Calculated properties

Ca2ClSb [No. 166]; r2SCAN+rVV10; ε_s 18.3
CdLiNaSe2 [No. 156]; r²SCAN; ε_s 10.5